Simulation summary

alpha-gallium sesquioxide [No. 167], Hf on the Ga site (HfGa), μi = μi(pure element) for every species by HSE06 hybrid DFT (remark: a hybrid suits this metal reservoir poorly; not checked against measurements) -> formation energy with Fermi level in mid gap -4.78 eV, most stable charge with Fermi level in mid gap 1 e, formation energy with Fermi level at valence band top (charge +1) -7.10 eV
zincite (zinc monoxide), Cu on the Zn site adjacent to F on the O site (CuZn–FO), lowest-energy structure taken separately for each charge by DD-r2SCAN (remark: not checked against measurements) -> relaxation volume (charge +1, Fermi level at the valence band top) 5.3 Å³, relaxation volume (charge +1, Fermi level at the conduction band bottom) 7.7 Å³, slope of the formation energy with tensile biaxial strain in the (001) plane (charge +1, Fermi level at the valence band top) -105 meV/%, slope of the formation energy with tensile strain under uniaxial stress along [100] (charge +1, Fermi level at the valence band top, minimum over orientations) -41 meV/%, slope of the formation energy with tensile strain under uniaxial stress along [100] (charge +1, Fermi level at the valence band top, maximum over orientations) -23 meV/%
HfN [Fm-3m], coherent twin boundary through the cations on (111) by r2SCAN meta-GGA (remark: rough) -> expansion normal to the fault 0.09 Å
gaseous ZrCl4(OH2) by PBE0-D3(BJ) -> dipole moment 4.37 D, HOMO energy -9.07 eV, theoretical HOMO-LUMO gap 6.61 eV, zero-point energy 78.6 kJ/mol, standard entropy at 298 K 432 J/(mol K), harmonic wavenumber of the strongest infrared band 432 cm-1
hydroxylated monoclinic ZrO2 (-111) surface with a bridging OH density of 4.5 nm⁻², tetrakis(dimethylamido)hafnium adsorbed on a full inhibitor layer of butanal (bound by butanal + H* → C4H9O*; 3.0 per nm²), less one molecule per cell,, 1.33 nm² surface unit cell, gas-phase pressure of 10 Pa by transition-state theory on optB88-vdW//r2SCAN+rVV10 (remark: not checked against measurements; with estimated vibrations) -> log10 of the equilibrium fractional coverage by the intact molecule, ignoring reactions (250 °C) -2.7
TiN (titanium(III) nitride) [No. 225], free-standing (100) nanofilm (thickness 0.21 nm), 1-atomic-layer slab, [001] transport direction, 300 K by r2SCAN meta-GGA (remark: not checked against measurements; magnetic here, unlike the bulk, perhaps spuriously; another spin state competes) -> ballistic conductance per width (Fermi level shifted by -0.2 eV) 1.48 G₀/nm, ballistic conductance per width (Fermi level shifted by -0.1 eV) 1.32 G₀/nm, ballistic conductance per width (Fermi level shifted by +0.1 eV) 0.767 G₀/nm, ballistic conductance per width (Fermi level shifted by +0.2 eV) 0.807 G₀/nm
C [Fd-3m], interstitial C next to interstitial C, in its lowest form at each charge by HSE06 hybrid DFT -> relaxation volume (charge +1, Fermi level at the valence band top) 18.6 Å³, relaxation volume (charge +1, Fermi level at the conduction band bottom) 19.4 Å³, slope of the formation energy with tensile biaxial strain in the (001) plane (charge +1, Fermi level at the valence band top, minimum over orientations) -1018 meV/%, slope of the formation energy with tensile biaxial strain in the (001) plane (charge +1, Fermi level at the valence band top, maximum over orientations) -842 meV/%, slope of the formation energy with tensile strain under uniaxial stress along [110] (charge +1, Fermi level at the valence band top, minimum over orientations) -857 meV/%, slope of the formation energy with tensile strain under uniaxial stress along [110] (charge +1, Fermi level at the valence band top, maximum over orientations) -110 meV/%
a-HfO2 with an OH site density of 6.7 sites/nm², reaction Hf(NMe2)4 → HfC8H24N4(H)* (in which the surface's O-H bond parts, with what it took from the surface in brackets; Hf(NMe2)4 = tetrakis(dimethylamido)hafnium) at a full inhibitor layer of hexafluoroacetylacetone (enol) (bound by Hhfac + OH* → C5HO2F6* + H2O; 2.5 per nm²), 1.19 nm² surface unit cell, gas-phase pressure of 10 Pa by transition-state theory on HSE06-D3(BJ)//r2SCAN+rVV10 (remark: not checked against measurements; an unconfirmed saddle; one patch of a glass that a learned potential made; other bonds change too; with estimated vibrations) -> log10 of the reverse rate constant in s⁻¹ (250 °C) 10.7
C5HF6O2⁻ in water, singlet; ligand, in any protonation state: hexafluoroacetylacetonate by B3LYP-D4/C-PCM with no outer waters -> highest harmonic wavenumber 3231 cm-1
near-interface Ga dangling bond backed by three As, HfO2 on GaAs(110), 1.0 Å into the GaAs from interface 1, the upper (110) face of GaAs against HfO2, total charge 0, reaction: Ga• + H2 → Ga-H + H by HISS + transition-state theory with a kT/h prefactor (remark: one path at one site in one model; the H2 is bound to the site; the released atom ends up bonded, not free; an end point may not be fully relaxed; the products have a lower arrangement; not checked against measurements) -> log10 of the zero-point-corrected reverse rate per second (at 125 °C) 7.8, log10 of the zero-point-corrected reverse rate per second (at 400 °C) 10.1
gas-phase reaction ZnCl(StBu) → ZnCl(SH) + Me2C=CH2 by transition-state theory on ωB97M(2)//PBE0-D3(BJ) (remark: not checked against measurements) -> log10 of the high-pressure rate constant in s⁻¹ (200 °C) -11.1, log10 of the high-pressure rate constant in s⁻¹ (300 °C) -6.6, log10 of the high-pressure rate constant in s⁻¹ (400 °C) -3.4
reaction AlH2(iPr-amd)* → AlH(iPr-amd)* + H* on Cu(111), iPr-amd: N,N'-diisopropylacetamidinate by harmonic transition-state theory on RPBE//rev-vdW-DF2 -> log10 of the forward rate constant in s⁻¹ (200 °C) 12.6, log10 of the forward rate constant in s⁻¹ (300 °C) 12.7, log10 of the forward rate constant in s⁻¹ (400 °C) 12.8, log10 of the backward rate constant in s⁻¹ (300 °C, per site at unit coverages) 11.4, log10 of the reaction probability per collision from the gas (300 °C) -1.5
CH3CH2CH2N(CH3)CH3 adsorbed on Ni/Si-terminated NiSi(111) by detailed balance with unit sticking on r2SCAN+rVV10//rev-vdW-DF2 (remark: the same calculation in rev-vdW-DF2 missed its lab check on binding energies) -> log10 of the desorption rate constant in s⁻¹ (200 °C) 1.7, log10 of the desorption rate constant in s⁻¹ (300 °C) 4.5, log10 of the desorption rate constant in s⁻¹ (400 °C) 6.5
second intermediate in the cleavage of the Si–Ge bond of the SiGe cluster model SiH(GeH3)F-GeH3 by HF2⁻ in aqueous solution, 3 further explicit waters, etchant at 1 mol/L, associative path; at this point: with the bond broken and a new group on the center by B3LYP-D4/C-PCM -> Si-Ge distance (bond to the leaving group) 4.017 Å
acid ionization of [InF3(H2O)4] to [InF3(OH)(H2O)2]⁻ and H⁺ with loss of H2O in aqueous solution by r2SCAN-D4/SMD//B3LYP-D4 with no outer waters and a literature proton hydration energy (remark: the same calculation in ωB97M-V/SMD missed its lab check; the method's mean absolute error on like measurements is 4.0 log units) -> pKa at 25 °C 5.0
interstitial C at the metastable form of the coincidence interface of RuAl(110) with O-terminated α-quartz SiO2(0001), Γ = 1/1.26 atoms/nm², 10:6 interface supercell, twisted by 0°, SiO2 lattice strained 1.1% and -1% by DFT (PBEsol) (remark: the same calculation in r2SCAN missed its lab check; an idealized interface, with no sites tried inside the SiO2; the partner has distorted; the clean interface may be only metastable; the interface was relaxed in a higher electronic state; the conductor would break within itself first; the fracture surfaces are metastable; the bare oxygen-rich face may have a lower form) -> Rice-Wang change in the work of separation per solute atom (negative if embrittling) (solute on the RuAl fracture surface) -0.34 eV